{"compound": "amorphous HfO2 with 6.7 OH per nm²", "system": "reaction O-H* + Si3H8 → O-SiH2(SiH3)* + SiH4, 1.19 nm² cell, gas at 10 Pa", "method": "transition-state theory on rev-vdW-DF2//r²SCAN+rVV10", "remark": "this method missed its lab check on sticking probabilities; one patch of a glass that a learned potential made; with estimated vibrations", "log10 of the net rate per site in s⁻¹, ignoring competing reactions (150 °C)": -8.3, "log10 of the net rate per site in s⁻¹, ignoring competing reactions (250 °C)": -7.2, "log10 of the net rate per site in s⁻¹, ignoring competing reactions (350 °C)": -6.4, "log10 of the net rate per site in s⁻¹, ignoring competing reactions (450 °C)": -5.8}